Calculated properties

1. Q³ α-cristobalite SiO$_{2}$(101) surface (4.9 SiOH nm⁻²), band of the O-C stretch of CH3 bonded to O (the lower in wavenumber of 2 such; one mode per cell) at the reacting site after the step O-Hf(OMe)3* + H2O → O-Hf(OH)(OMe)2* + MeOH (earlier: Hf(OMe)4 monomer binds at O-H and loses OMe as MeOH), 1.6 nm² supercell: DFT (PBEsol) (remark: the product may have lower forms) average length of the stretching bonds 1.413 Å